Crystal & Case & Method & IP (G0W0) [eV] & EA (G0W0) [eV] \\
\hline
tetragonal germanium oxide & (100) slab & band alignment in G0W0 (on r2SCAN's bands) & 10.12 & 5.63 \\